Calculated properties

When a neutral In-site vacancy (site 1 of 4) in trigonal In2AlSb3 (space group P3m1, no. 156) (36-atom cell) is calculated with DFT-PBE, the avg. 1NN radial relaxation around the defect (+ outward, − inward) is -0.447 angstrom and the max. displacement of host atoms is 0.458 angstrom.